Calculated properties

PBE0@PBE run on wurtzite AlN (P63mc), (11-20) surface, 9.4 Å film finished: EA = 2.23 eV; vs experiment: AlN (wurtzite, P63mc): electron affinity 1.9 eV (298 K)
DFT (PBEsol) run on Ga2AlPAs2 (P3m1, No. 156) finished: calculated energy gap = 0.93 eV
DFT (PBE) run on ordered In0.8Al0.2Sb0.8As0.2 (P1, No. 1) finished: ΔEf = -0.16 eV per atom
PBE+D3(BJ) run on ordered In0.75Ga0.25Te0.5Se0.5 (P3m1, No. 156), I incorporated on the Te sublattice (ITe) (next to 3 In), 25% I doping finished: mean dopant-site bond length (CN = 3) = 3.109 Å, volumetric strain based on volume per atom = -1.024 %